Computed values

HISS + one-dimensional multiphonon theory with HSE06 coupling run on zinc blende gallium(III) arsenide in F4̄3m, #216, Ag at the Ga position (AgGa), spin magnetic moments of 2 and 1 μB in charge states 0 and -1, respectively (remark: from an extrapolated curve; other routes probably dominate; such values missed their lab check badly, and real capture can be far faster) finished: direct nonradiative multiphonon hole capture cross section at room temperature, initial charge state -1 = 1.2e-15 cm²
HSE06 + one-dimensional multiphonon theory run on diamond cubic Si in Fd-3m, interstitial C next to interstitial F, net spin 1 μB at charge 0 and 0 μB at charge -1 (remark: other routes probably dominate; such values missed their lab check badly, and real capture can be far faster) finished: σn (direct multiphonon, 300 K, q = 0) = 1.1e-16 cm², σn (direct multiphonon, 150 K, q = 0) = 4.7e-17 cm², σn (direct multiphonon, 450 K, q = 0) = 2.5e-16 cm², direct multiphonon rate coefficient for electron capture at room temperature into the defect with initial charge q = 0 = 2.3e-09 cm³/s, thermal activation energy of σn near 300 K, electron capture at q = 0 = 0.05 eV
HISS + one-dimensional multiphonon theory with HSE06 coupling run on β-trisilicon tetranitride in P6₃/m, #176, Al–Si complex (AlSi–SiN), N site with Si coordination number 3 and average bond distance 1.73 Å, supercell moment 1 μB for charge +3, 0 μB for charge +2, metastable atomic arrangement for charge +2 (remark: one charge is never the lowest (negative U); the repulsion is overstated; such values missed their lab check badly, and real capture can be far faster) finished: direct nonradiative multiphonon hole capture cross section at room temperature, initial charge state +2 = 2.4e-22 cm²
r2SCAN + one-dimensional multiphonon theory with HSE06 coupling run on α-quartz silicon dioxide in P3₂21, #154, C–F complex (CO–FO), spin magnetic moments of 1 and 0 μB in charge states 0 and -1, respectively (remark: such values missed their lab check badly, and real capture can be far faster) finished: σn (direct multiphonon, 300 K, q = 0) = 3.2e-21 cm²
HSE06 + one-dimensional multiphonon theory run on rutile titania, Au at the Ti position (AuTi), spin magnetic moments of 0 and 1 μB in charge states -1 and -2, respectively (remark: depends on the cell's size; the host also self-traps holes; a lower state was found; other routes probably dominate; depends on where the coupling is taken; such values missed their lab check badly, and real capture can be far faster) finished: direct nonradiative multiphonon hole capture cross section at room temperature, initial charge state -2 = 2.4e-23 cm², direct nonradiative multiphonon hole capture cross section at T = 150 K, initial charge state -2 = 1.4e-23 cm², direct nonradiative multiphonon hole capture cross section at T = 450 K, initial charge state -2 = 5.9e-23 cm², direct multiphonon rate coefficient for hole capture at room temperature into the defect with initial charge q = -2 = 1.7e-16 cm³/s, activation energy of the hole capture cross section near 300 K for charge state -2 = 0.05 eV
r2SCAN + one-dimensional multiphonon theory with HSE06 coupling run on alpha-aluminium oxide in R3̄c, #167, C at the O position (CO), spin state with total moment 1 μB for defect charge -1 and 0 μB for defect charge -2, metastable form of the defect at charge -1 (remark: from an extrapolated curve; other routes probably dominate; such values missed their lab check badly, and real capture can be far faster) finished: direct nonradiative multiphonon hole capture cross section at room temperature, initial charge state -2 = 2.5e-21 cm²
r2SCAN + one-dimensional multiphonon theory with HSE06 coupling run on zinc blende Si₀.₅Ge₀.₅, Cu at the Si position (CuSi), alloy with ordered site occupancy, spin-only moment 0 μ_B at charge state -1, 1 μ_B at charge state -2 (remark: the spin is unsure; other routes probably dominate; such values missed their lab check badly, and real capture can be far faster) finished: σn (direct multiphonon, 300 K, q = -1) = 8.4e-18 cm²
HISS + one-dimensional multiphonon theory with HSE06 coupling run on monoclinic hafnium dioxide, Nb–Si complex (NbHf–SiHf), spin state with total moment 1 μB for defect charge 0 and 2 μB for defect charge -1, metastable form of the defect at charge 0 (remark: such values missed their lab check badly, and real capture can be far faster) finished: σn (direct multiphonon, 300 K, q = 0) = 9.9e-17 cm²
r2SCAN + one-dimensional multiphonon theory with HSE06 coupling run on hexagonal gallium(III) nitride, Ge–Li complex (GeGa–LiGa), spin magnetic moments of 1 and 0 μB in charge states 0 and -1, respectively (remark: other routes probably dominate; such values missed their lab check badly, and real capture can be far faster) finished: σn (direct multiphonon, 300 K, q = 0) = 6.7e-24 cm²
HSE06 + one-dimensional multiphonon theory run on C-type yttrium(III) oxide, Si at the Y position (SiY), Y site with O coordination number 6 and average bond distance 2.28 Å, supercell moment 1 μB for charge 0, 0 μB for charge -1, metastable atomic arrangement for charge -1 (remark: one charge is never the lowest (negative U); a lower electronic state was found; such values missed their lab check badly, and real capture can be far faster) finished: σn (direct multiphonon, 300 K, q = 0) = 1.8e-16 cm², σn (direct multiphonon, 150 K, q = 0) = 6.6e-18 cm², σn (direct multiphonon, 450 K, q = 0) = 7.5e-16 cm², direct multiphonon rate coefficient for electron capture at room temperature into the defect with initial charge q = 0 = 2.9e-09 cm³/s, thermal activation energy of σn near 300 K, electron capture at q = 0 = 0.11 eV
HISS + one-dimensional multiphonon theory with HSE06 coupling run on wurtzite aluminium nitride, As at the N position (AsN), spin magnetic moments of 1 and 0 μB in charge states +1 and 0, respectively (remark: from an extrapolated curve; such values missed their lab check badly, and real capture can be far faster) finished: direct nonradiative multiphonon hole capture cross section at room temperature, initial charge state 0 = 4.4e-16 cm²
HSE06 + one-dimensional multiphonon theory run on ordered Hf₀.₅Zr₀.₅O₂ in Pc, #7, Ag at the Hf position (AgHf), spin magnetic moments of 1 and 0 μB in charge states 0 and -1, respectively (remark: the host also self-traps holes; near or past the s-wave limit, so it only shows fast capture; such values missed their lab check badly, and real capture can be far faster) finished: direct nonradiative multiphonon hole capture cross section at room temperature, initial charge state -1 = 2.7e-13 cm², direct nonradiative multiphonon hole capture cross section at T = 150 K, initial charge state -1 = 5e-13 cm², direct nonradiative multiphonon hole capture cross section at T = 450 K, initial charge state -1 = 1.9e-13 cm², direct multiphonon rate coefficient for hole capture at room temperature into the defect with initial charge q = -1 = 2e-06 cm³/s, activation energy of the hole capture cross section near 300 K for charge state -1 = -0.02 eV